DFT results

Q: What does the RPA on formation and cohesion (on r2SCAN's orbitals) give for YSc(BO₃)₂ in R-3, No. 148?
A: The RPA cohesive energy is 6.77 eV/atom and the ΔE_f^RPA is -3.35 eV/atom.

Q: What does the RPA on formation and cohesion (on r2SCAN's orbitals) give for SrCu₃Ga₂ in Cmcm, No. 63?
A: The RPA cohesive energy is 3.05 eV/atom and the ΔE_f^RPA is -0.26 eV/atom.